Computed values

1. monoclinic HfO₂ (space group No. 14), Ti-on-Hf substitution paired with an O interstitial, charge -1, spin 1/2, about C1 symmetry, nucleus: O with 3 Hf at 2.05 to 2.10 Å, 4.43 Å from the atom with the most spin: HSE06 hybrid DFT (remark: this charge is never the stable one; the sign means little, as η is near 1) ¹⁷O C_Q -0.87 MHz, asymmetry of the EFG tensor 0.93
2. rutile TiO₂ (space group No. 136), Co-on-Ti substitution, charge -2, spin 3/2, about D2h symmetry, nucleus: O with 2 Ti at 1.87 to 1.88 Å and 1 Co at 2.05 Å, 2.05 Å from the atom with the most spin, mean of 2 alike: r2SCAN on HSE06 geometries ¹⁷O C_Q -1.82 MHz, atomic spin population (Voronoi partitioning) 0.034 electrons
3. monoclinic ZrO₂ (space group No. 14), Al-on-Zr substitution paired with a missing O atom, charge 0, spin 1/2, on the O site with 3 Zr at a mean 2.09 Å, about C1 symmetry, nucleus: O with 1 Al at 1.85 Å and 2 Zr at 2.05 to 2.17 Å, 4.1 Å from the atom with the most spin: r2SCAN on HSE06 geometries ¹⁷O C_Q -1.20 MHz, atomic spin population (Voronoi partitioning) 0.021 electrons
4. HfSiO4 (space group I41/amd), vanadium (V, which isn't a vacancy) on Hf's site, charge 0, spin 1/2, about D2d symmetry, nucleus: O with 1 Si at 1.63 Å and 2 Hf at 2.12 to 2.26 Å, 4.33 Å from the atom with the most spin, mean of 8 alike: r2SCAN on HSE06 geometries (remark: the sign means little, as η is near 1) ¹⁷O C_Q -2.71 MHz
5. HfZrO4 (space group Pc), Sr on Hf's site next to W on Hf's site, polar orthorhombic phase, Hf and Zr in alternate (001) planes, charge -2, spin 1, about C1 symmetry, nucleus: O with 2 Zr at 2.08 to 2.35 Å, 1 W at 2.12 Å and 1 Hf at 2.21 Å, 2.12 Å from the atom with the most spin: r2SCAN on HSE06 geometries ¹⁷O C_Q -2.89 MHz, atomic spin population (Voronoi partitioning) 0.048 electrons
6. tetragonal SrTiO3 (space group I4/mcm), vanadium (V, which isn't a vacancy) on Ti's site, charge -1, spin 1, about C1 symmetry, nucleus: O with 1 Ti at 1.93 Å, 1 V at 1.96 Å and 4 Sr at 2.68 to 2.81 Å, 1.96 Å from the atom with the most spin: r2SCAN on HSE06 geometries (remark: some of the distortion may be the host's own) ¹⁷O C_Q -1.35 MHz, atomic spin population (Voronoi partitioning) 0.005 electrons
7. sapphire (Al₂O₃), Os-on-Al substitution, charge -2, spin 1/2, about C1 symmetry, nucleus: O with 4 Al at 1.79 to 2.08 Å, 4.34 Å from the atom with the most spin: r2SCAN on HSE06 geometries (remark: this charge is never the stable one) ¹⁷O C_Q -2.18 MHz, atomic spin population (Voronoi partitioning) 0.004 electrons
8. hexagonal GeO₂, F-on-O substitution paired with an Y-on-Ge substitution, charge -1, spin 1/2, about C1 symmetry, nucleus: O with 2 Ge at 1.74 to 1.79 Å, 1.79 Å from the atom with the most spin: r2SCAN on HSE06 geometries (remark: this charge is never the stable one) ¹⁷O C_Q -6.54 MHz, atomic spin population (Voronoi partitioning) 0.149 electrons
9. rutile SnO2 (space group P42/mnm), Cr on Sn's site, charge 0, spin 1, about D2h symmetry, nucleus: O with 3 Sn at 2.05 to 2.06 Å, 3.63 Å from the atom with the most spin, mean of 4 alike: r2SCAN on HSE06 geometries ¹⁷O C_Q 6.47 MHz, atomic spin population (Voronoi partitioning) -0.001 electrons
10. alpha-quartz SiO₂ (space group No. 154), C-on-O substitution paired with Li in an interstitial position, charge 0, spin 1/2, about C1 symmetry, nucleus: O with 2 Si at 1.61 to 1.62 Å, 2.81 Å from the atom with the most spin: r2SCAN on HSE06 geometries ¹⁷O C_Q -4.93 MHz, atomic spin population (Voronoi partitioning) 0.026 electrons
11. wurtzite ZnO, Bi-on-Zn substitution, charge +2, spin 1/2, about C3v symmetry, nucleus: O with 4 Zn at 1.93 to 1.98 Å, 5.3 Å from the atom with the most spin, mean of 3 alike: r2SCAN on HSE06 geometries ¹⁷O C_Q -0.40 MHz, atomic spin population (Voronoi partitioning) 0.005 electrons
12. MgO (space group Fm-3m), Fe on Mg's site, charge 0, spin 2, about C2h symmetry, nucleus: O with 5 Mg at 2.06 to 2.10 Å and 1 Fe at 2.15 Å, 2.15 Å from the atom with the most spin, mean of 4 alike: r2SCAN on HSE06 geometries ¹⁷O C_Q -0.79 MHz, atomic spin population (Voronoi partitioning) 0.052 electrons